Q: What does r2SCAN give for Ag replacing Pt in platinum palladium germanide (PtPdGe4) (R-3m, No. 166) (sublattice concentration 1/4)?
A: The a-axis lattice constant is 4.272 Å, the unit-cell edge length c is 20.92 Å, the doped-site bond distance d_avg, averaged over the 8 nearest neighbours is 2.677 Å and the relative change in volume per atom is 1.414 %.